rhombohedral lanthanum ferrite, (0001) biaxial strain, ε = -3%; PBE; strain component in the direction normal to (0001): 2.552 %
iridium oxide (IrO₂) (#136); SevenNet-0 (machine-learned potential); lowest optical phonon frequency at Γ (imaginary shown as negative): 125.1 cm^-1
Fe3GaO6 (R3), -1% biaxial strain in the (0001) plane; PBE; strain component in the direction normal to (0001): 0.857 %
MgScGaSnN4 (Pm), +1.2% biaxial strain in the (100) plane; PBEsol; cell volume per atom: 13.5 Å^3/atom
RuRhAl2 (P4/mmm); LDA; formation energy from the elements: -0.94 eV/atom
AlLuO₃ (#156); PBEsol; formation energy from the elements: -3.23 eV/atom
VNi₁₅Si₄ (#123); PBE; calculated k-mesh bandgap (can be wider than the actual bandgap, values under 0.1 eV given as 0): 0.00 eV
Sc₂InAl₃N₆ (#8), -4.5% biaxial (001) strain at constant perpendicular cell length; PBEsol; electron effective mass m*: 0.50 m₀
WTi₃O₈ (#8); PBEsol+U; N(E) within ~0.4 eV of EF: 0.192 states/eV per atom
TiSnS₄ (#74), +2% strain applied along the [100] axis; PBE; unit cell dimension a: 7.120 Å; cell length b: 7.426 Å; c-axis lattice parameter: 10.30 Å; mass density: 3.594 g/cc; average distance from each atom to its closest neighbor: 2.487 Å; shortest bond length from Ti to its first coordination sphere: 2.456 Å
WMo (#40), (010) biaxial strain, ε = +1.6%; TPSS; N(E) within ~0.2 eV of EF: 0.427 states/eV per atom
SnGe₃ (#160); PBEsol; cell volume per atom: 25.7 Å^3/atom
GeYInSe₄ (#119); MACE-MPA-0 (machine-learned potential); cell volume per atom: 25.9 Å^3/atom
CsRbZrF₆ (#164), +1.5% strain applied along the [1-100] axis; r2SCAN; unit cell dimension a: 6.339 Å; c-axis lattice parameter: 9.676 Å; mass density: 4.220 g/cc; average distance from each atom to its closest neighbor: 2.236 Å; shortest bond length from Cs to its first coordination sphere: 3.002 Å; longest Cs bond length in the first coordination shell: 3.232 Å
magnesium oxide (MgO) (#136); LDA; calculated band gap Eg: 3.53 eV; vs observed: MgO (rock-salt, Fm-3m): band gap = 7.8 eV (approximate)
W₂CuPt (#25), same cell size and shape as W₂IrPt; LDA; N(E) within ~0.2 eV of EF: 0.554 states/eV per atom; avg. Fermi velocity vF: 3.949 10⁵ m/s